crystal; symmetry; case; functional; volume [Å³ per atom]
TaP (tantalum phosphide); P6̄m2; at a pressure of 2.5 GPa; LAK; 16.0